First-principles data

Q: What does hybrid DFT (HSE06) give for Ba3CaMg4P4H4 in I4mm?
A: The mixing enthalpy with respect to P4/nmm BaMgPH and P4/nmm CaMgPH is 7.787 meV per atom.